First-principles data

## zircon-type YVO₄
WC results
remark: doubtful: it includes the strain energy of another functional's geometry
formation enthalpy: -3.10 eV/atom

## Zr6OsNi in I4/mmm
optPBE-vdW results
remark: doubtful: it includes the strain energy of another functional's geometry
formation enthalpy: -0.26 eV/atom

## Y₃Ni₂Hg₃ in P-62m
PBEsol results
formation enthalpy: -0.53 eV/atom

## KNiCl₃ in Pm-3m
r2SCAN results
remark: not the ground state; doubtful
formation enthalpy: -1.35 eV/atom

## Sc₃HfCd₄ in P4/mmm
optPBE-vdW results
formation enthalpy: -0.20 eV/atom

## MgPbZnSe₃ in P3m1
PET-OMat-S (machine-learned potential) results
formation enthalpy: -0.69 eV/atom

## Ru₃Ga₂B₂ in Cmmm
PET-MAD-S 1.6 (machine-learned potential) results
formation enthalpy: -0.26 eV/atom

## MgCoZn4O6 in P3
HSE06 results
remark: doubtful: it includes the strain energy of another functional's geometry
formation enthalpy: -1.76 eV/atom

## SrW₂O₆ in P-31m
r2SCAN results
formation enthalpy: -2.42 eV/atom

## GaVO₄ in I4₁/amd
vdW-DF-C09 results
remark: doubtful: it includes the strain energy of another functional's geometry
formation enthalpy: -2.28 eV/atom

## SeO₂ in P2₁
rev-vdW-DF2 results
formation enthalpy: -0.78 eV/atom
lab value: SeO2 (P42/mbc): formation enthalpy = -56.4 kcal/mol (298 K)

## ZrCo₂Ge₃ in I4/mmm
BEEF-vdW results
remark: doubtful: it includes the strain energy of another functional's geometry
formation enthalpy: -0.35 eV/atom